We ran PBE+D3(BJ) on Pd3P2S8 [P-3m1] (-0.5% biaxial strain in the (0001) plane) and found that its total (electronic + ionic) dielectric constant is 8.2.
We ran PBEsol on Rb3As5O9 [P31m] (on the lattice of Cs3As5O9) and found that its total (electronic + ionic) dielectric constant is 8.7.
We ran PBEsol on ordered GaSe0.25S0.75 [Pm] and found that its total (electronic + ionic) dielectric constant is 11.7.
When ordered Mg0.5Zn0.5O [P4/mmm] (uniaxially strained by -3% along [100]) is calculated with PBEsol, the total (electronic + ionic) dielectric constant is 15.7.
We ran PBEsol on YBi2O4Cl [P4/mmm] (+0.75% (110) biaxial strain) and found that its total (electronic + ionic) dielectric constant is 25.9.
When MgZnSe2 [R3m] is calculated with PBEsol, the total (electronic + ionic) dielectric constant is 8.8.
When PbCdS2 [R-3m] is calculated with PBEsol (remark: doubtful), the total (electronic + ionic) dielectric constant is 59.0.
In the lab, unstrained ZrSiO4 (phase not stated) shows a static permittivity of 12.6. We ran PBEsol on ZrSiO4 [Cmmm] (on the lattice of ZrGeO4) (remark: doubtful) and found that its total (electronic + ionic) dielectric constant is 124.0.
When Al2PCl2Br [P2/m] (+4.5% shear deformation between [001] and [010]) is calculated with PBE+D3(BJ) (remark: doubtful: the cell may not be fully relaxed), the total (electronic + ionic) dielectric constant is 5.7.
When Al2ScN3 [P3m1] is calculated with PBEsol, the total (electronic + ionic) dielectric constant is 10.8.
In the lab, Hf0.5Zr0.5O2 (alloy, mixed orthorhombic/tetragonal) shows a static permittivity of 61 (298 K, 10 nm ALD film, oxygen-deficient (0.1 s ozone dose), 1 kHz, zero bias, small-signal capacitance). When HfZrO4 [Cmmm] is calculated with PBEsol, the total (electronic + ionic) dielectric constant is 30.3.
We ran PBE on dolomite-type SrB2SnO6 [R-3] and found that its total (electronic + ionic) dielectric constant is 9.6.